First-principles data

Crystal; System; Method; Shortest adsorbate-to-substrate C–Rh bond distance [Å]; C–H bond length in the adsorbate [Å]; C–O bond length in the adsorbate [Å]; O–H bond length in the adsorbate [Å]
CHOH on CO-precovered Rh(211) (9.4 CO/nm²); A = 1.07 nm²; rev-vdW-DF2; 2.07; 1.10; 1.32; 0.99